{"formula": "trigonal divanadium nitride (V₂N)", "sg": "P3̄1m", "case": "interstitial Na (Naᵢ) diffusion", "xc": "r²SCAN", "remark": "not checked against measurements", "migration barrier (within the (001) plane) [eV]": 0.94, "migration barrier (in all three dimensions) [eV]": 1.53, "solution energy at the highest saddle (against bulk Na) [eV]": 8.14}
{"formula": "WC-type tantalum(III) nitride", "case": "N-vacancy-assisted migration of N-site P, path: the lowest for long-range travel within one plane", "xc": "RPBE", "remark": "a doubtful electronic state; not checked against measurements", "migration barrier [eV]": 4.48}
{"formula": "trigonal ditantalum carbide (Ta₂C)", "sg": "P3̄m1", "case": "Cr diffusing by the vacancy mechanism, substituting for Ta, as a complex with a vacant Ta site", "xc": "PBEsol on r²SCAN geometries", "remark": "not checked against measurements; activation energies built on it missed their lab check", "migration barrier (within the (001) plane) [eV]": 3.15, "upper bound on the migration barrier (in all three dimensions) [eV]": 4.64, "top of the highest hop in which the guest moves (above the lowest guest-vacancy pair) [eV]": 3.15}
{"formula": "diffusion of the pair of substitutional Cl and a vacancy on Al sites along the coincidence interface of Al3Sc(111) with Ru(0001)", "case": "heterointerface cell of 3:13 surface cells at 16.1°, Ru lattice strained to fit by 2.7% and 2.7%", "xc": "RPBE", "remark": "the same calculation in r2SCAN missed its lab check; an idealized interface", "migration barrier (along [10-1]) [eV]": 1.97, "migration barrier (along [-12-1]) [eV]": 1.97, "migration barrier in the easiest direction minus the bulk's [eV]": 0.56, "migration barrier in the easiest direction minus the bulk's, plus the segregation energy [eV]": -0.52}